Computed values

With r2SCAN meta-GGA, we obtain for an In atom (bonded to 5 O; 3.48 Å from the defect) at interstitial H (charge -1; as a hydroxyl; nearest metals Ga at 2.5 Å, In at 2.7 Å, Zn at 3.0 Å, In at 3.4 Å and In at 3.5 Å) in amorphous InGaZnO4 (cooled at 270 K/ps) (remark: such values missed their lab check, which had only other elements; a learned potential made the glass; it may ionize in a larger cell; metals trap two of the electrons, and in HSE06 such forms are almost never as stable as charge +1) a ¹¹⁵In NQCC (C_Q) of 299 MHz and an EFG asymmetry parameter η of 0.42.